Formula, System, Method, avg. d(Fe–O_ligand) [Å], Mean Fe–O(aqua) distance [Å], Number of solute–outer water hydrogen bonds with the solute as donor, Number of H-bonds accepted by the solute from the outer waters
[Fe(NO2)(H2O)5]²⁺(aq), "pentagonal bipyramidal, sextet, ligand bound by 2 O; ligand, in any protonation state: nitrite", B3LYP-D4/C-PCM with 12 explicit outer waters, 2.284, 2.069, 9, 1